First-principles data

monoclinic HfO2 in P21/c, Re on Hf's site, charge +2, spin 1/2, about C1 symmetry, nucleus: O with 1 Re at 1.98 Å and 2 Hf at 2.11 to 2.12 Å, 1.98 Å from the atom with the most spin / r2SCAN on HSE06 geometries / ¹⁷O C_Q: -4.57 MHz / site spin magnetisation (Voronoi-cell integration): 0.024 electrons
monoclinic zirconia in P2₁/c, N_O–N_O, charge +3, spin 1/2, on the O site with 3 Zr at a mean 2.09 Å and the O site with 3 Zr at a mean 2.09 Å, about C1 symmetry, nucleus: O with 4 Zr at 2.10 to 2.39 Å, 2.72 Å from the atom with the most spin / r2SCAN on HSE06 geometries / ¹⁷O C_Q: 0.71 MHz / site spin magnetisation (Voronoi-cell integration): 0.009 electrons